According to ωB97M-V//r2SCAN+rVV10, H₂S/Si(100)-p(2×2), clean surface with buckled dimers (coverage 0.85 per nm², reacted: split into SH (on Si) and H (on Si), 1 S-H bond opened) (remark: the same calculation in r2SCAN+rVV10 missed its lab check; other products may be lower) has a reactive adsorption energy relative to the gas-phase molecule (negative = exothermic) of -2.27 eV.
At the DFT (r2SCAN) level, Si substituting for Hf paired with Al substituting for Hf in monoclinic hafnium(IV) oxide in P2₁/c, No. 14 (charge -1, C1 symmetry, local vibrational mode: the 2nd highest of 3) (remark: its lab check passed, but had no case like this) shows a vibrational frequency in the harmonic approximation of 874 cm⁻¹ and a wavenumber ν̃ in the harmonic approximation (Si-30 replacing Si-28 on the defect's Si site) of 866 cm⁻¹.